First-principles data

compound; symmetry; case; method; E_vac − E_CBM [eV]
In2TeSe; P-3m1, no. 164; isolated sheet, 2 layers; r2SCAN+D3(BJ); 4.5